Aluminum-site beryllium (BeAl) in AlN was studied in r2SCAN with HSE06 band edges (remark: further charges may be stable), where its ZPL energy for electron capture by the 0 charge state equals 4.32 eV, its lattice relaxation energy for electron capture by the 0 charge state equals 1.13 eV, its average vibrational quantum for electron capture by a centre of charge 0 equals 64 meV, its HR factor S, lower limit (e⁻ capture, charge state 0) equals 17.6, its classical electron capture barrier ΔE_b (initial charge 0) equals 2.24 eV and its E_em (radiative e⁻ capture, initial charge 0) equals 3.18 eV. Within r2SCAN with HSE06 band edges, Zn vacancy in Mg3ZnO4 [Cm] is found to have a ZPL energy for electron capture by the -1 charge state of 1.58 eV, a lattice relaxation energy for electron capture by the -1 charge state of 0.85 eV, an average vibrational quantum for electron capture by a centre of charge -1 of 61 meV, a HR factor S, lower limit (e⁻ capture, charge state -1) of 14.0, a classical electron capture barrier ΔE_b (initial charge -1) of 0.15 eV and an E_em (radiative e⁻ capture, initial charge -1) of 0.72 eV.